Simulation summary

formula; symmetry; system; functional; result
SrSn2Se4; Cmcm; 119Sn Mössbauer spectrum; r2SCAN+rVV10; "isomer shift (IS) at the Sn site relative to CaSnO3 or SnO2 2.59 mm/s; quadrupole splitting (QS) at the Sn site 0.64 mm/s; principal EFG component V_zz at the Sn site -7.77 ×10²¹ V/m²; EFG asymmetry parameter η at the Sn site 0.05"
ScPd2Ga2Sn; #164; 119Sn Mössbauer spectrum; DFT (r2SCAN); "isomer shift (IS) at the Sn site relative to CaSnO3 or SnO2 1.97 mm/s; quadrupole splitting (QS) at the Sn site 0.93 mm/s; principal EFG component V_zz at the Sn site -11.2 ×10²¹ V/m²; EFG asymmetry parameter η at the Sn site 0.00"
SnGeSe3; P-31m; 119Sn Mössbauer spectrum; r2SCAN+rVV10; "isomer shift (IS) at the Sn site relative to CaSnO3 or SnO2 2.96 mm/s; quadrupole splitting (QS) at the Sn site 0.00 mm/s; principal EFG component V_zz at the Sn site 0.038 ×10²¹ V/m²; EFG asymmetry parameter η at the Sn site 0.00"
Na2NpSnO6; #14; 119Sn Mössbauer spectrum; DFT (r2SCAN); "isomer shift (IS) at the Sn site relative to CaSnO3 or SnO2 0.10 mm/s; quadrupole splitting (QS) at the Sn site -0.11 mm/s; principal EFG component V_zz at the Sn site 1.22 ×10²¹ V/m²; EFG asymmetry parameter η at the Sn site 0.92"
BaCo2Sn2; #15; 119Sn Mössbauer spectrum; DFT (r2SCAN); "isomer shift (IS) at the Sn site relative to CaSnO3 or SnO2 1.91 mm/s; quadrupole splitting (QS) at the Sn site -1.63 mm/s; principal EFG component V_zz at the Sn site 18.2 ×10²¹ V/m²; EFG asymmetry parameter η at the Sn site 0.71"
Na3Ce3SnS8; R-3m; 119Sn Mössbauer spectrum; r2SCAN+rVV10; isomer shift (IS) at the Sn site relative to CaSnO3 or SnO2 1.66 mm/s
BaAuAl2Sn; I4mm; 119Sn Mössbauer spectrum; DFT (r2SCAN); isomer shift (IS) at the Sn site relative to CaSnO3 or SnO2 1.99 mm/s
SnV2(PO4)3; C2; 119Sn Mössbauer spectrum; DFT (r2SCAN); "isomer shift (IS) at the Sn site relative to CaSnO3 or SnO2 3.90 mm/s; quadrupole splitting (QS) at the Sn site 1.72 mm/s; principal EFG component V_zz at the Sn site -20.8 ×10²¹ V/m²; EFG asymmetry parameter η at the Sn site 0.05"
Mg4AlSn; #123; 119Sn Mössbauer spectrum; DFT (r2SCAN); "isomer shift (IS) at the Sn site relative to CaSnO3 or SnO2 1.85 mm/s; quadrupole splitting (QS) at the Sn site -0.17 mm/s; principal EFG component V_zz at the Sn site 2.05 ×10²¹ V/m²; EFG asymmetry parameter η at the Sn site 0.00"
Ti6CoSn2; #189; 119Sn Mössbauer spectrum; DFT (r2SCAN); "isomer shift (IS) at the Sn site relative to CaSnO3 or SnO2 1.73 mm/s; quadrupole splitting (QS) at the Sn site -1.53 mm/s; principal EFG component V_zz at the Sn site 18.5 ×10²¹ V/m²; EFG asymmetry parameter η at the Sn site 0.02"
C14H22N2Sn; #63; 119Sn Mössbauer spectrum; r2SCAN+rVV10; "isomer shift (IS) at the Sn site relative to CaSnO3 or SnO2 2.91 mm/s; quadrupole splitting (QS) at the Sn site 3.27 mm/s; principal EFG component V_zz at the Sn site -38.0 ×10²¹ V/m²; EFG asymmetry parameter η at the Sn site 0.48"
ZnSn2F6; #14; 119Sn Mössbauer spectrum; DFT (r2SCAN); "isomer shift (IS) at the Sn site relative to CaSnO3 or SnO2 3.43 mm/s; quadrupole splitting (QS) at the Sn site 1.92 mm/s; principal EFG component V_zz at the Sn site -23.1 ×10²¹ V/m²; EFG asymmetry parameter η at the Sn site 0.13"